Computed values

crystal & symmetry & case & method & remark & result & measured \\
\hline
rhodium monosilicide & - & thin film exposing the (010) face, thickness t ≈ 9 Å & LDA & - & density of states within about 0.2 eV of the Fermi level 0.310 states/eV per atom & - \\
Mg2Zn3O5 & Imm2 & neutral O vacancy (site 2 of 3), 30-atom cell & HSE06@PBE & - & calculated widest gap near the Fermi level 2.602 eV; calculated gap between filled and empty levels 2.602 eV & Zn0.6Mg0.4O (alloy, wurtzite, P63mc): optical gap = 4.35 eV (film, 298 K, direct-gap plot, excitonic edge, barrier layer, optical transmittance) \\
Sc2CO & P-6m2 & (11-20) surface, 7.5 Å film & MACE-MPA-0 (machine-learned potential) & - & surface energy 1.4 J/m² & - \\
tantalum(III) nitride & P-6m2, #187 & ε_biaxial = -2.4%, strain plane (0001) & r2SCAN & - & density of states within about 0.4 eV of the Fermi level 0.034 states/eV per atom & - \\
LiScS2 & P-6m2 & (11-20) surface, 4.3 Å film & PBEsol & - & electron affinity 3.6 eV & - \\
CrF2 & P21/c & (010) surface, 6.9 Å film & PBEsol & - & work function 4.3 eV & - \\
(10-10) hafnium(III) nitride surface & P63/mmc, #194 & t_film = 8.1 Å & WC & doubtful: it includes the strain energy of another functional's geometry & surface energy 2.4 J/m² & - \\
(11-20) bismuth antimonide surface & R3m, #160 & t_film = 13.3 Å & r2SCAN & - & ionization potential 4.6 eV & - \\
β-trigermanium tetranitride & - & - & LDA & - & calculated band gap 2.8 eV & - \\
Al3 As2 P1 & Cm, #8 & - & r2SCAN & - & lattice constant a 17.26 Å; lattice constant b 3.967 Å; lattice constant c 7.935 Å; density 3.288 g/cm³; mean distance to the nearest neighbour 2.408 Å; β of the conventional cell 103.3 ° & - \\
zinc(II) chloride & R-3m, #166 & freestanding sheet, 3-layer & HSE06@PBE & - & calculated band gap 5.8 eV & - \\
(10-10) wurtzite gallium(III) antimonide surface & - & t_film = 11.2 Å & PBE+D3(BJ) & - & electron affinity 4.0 eV & GaSb (F-43m): electron affinity = 4.06 eV (approximate value) \\
(11-20) Mg1 S1 Se1 Zn1 surface & P3m1, #156 & t_film = 12.1 Å & PBE & - & mean distance to the nearest neighbour 2.400 Å; distance between the film's outermost nuclei 10.83 Å; shortest distance between two atoms 2.287 Å & - \\
Ca4IBr7 & Cm & - & PET-OMat-S (machine-learned potential) & - & transverse speed of sound in a polycrystal 1.743 km/s; elastic Debye temperature 176.8 K & - \\
Ga4Te2SeS & - & sheet & PET-OMAD-S+D3(BJ) (machine-learned potential) & - & energy of formation -0.3 eV per atom & - \\
(1 1 0) molybdenum tetraboride surface & Immm, #71 & t_film = 10.2 Å & LDA & doubtful: it includes the strain energy of another functional's geometry & surface energy 2.3 J/m² & - \\